an In vacancy near the Al₂O₃/As-terminated In₀.₅Ga₀.₅As(001) interface (5.4 Å into the In0.5Ga0.5As from interface 2, the lower As-terminated (001) face of In0.5Ga0.5As against Al2O3, at a site bonded to 4 As) was studied in DFT (r2SCAN) (remark: one site in one model; a metastable level in HSE06; the defect moves or rebonds away from this site; the same calculation in HSE06 missed its lab check), where its transition level above valence band of In0.5Ga0.5As (+1/0) equals 0.17 eV.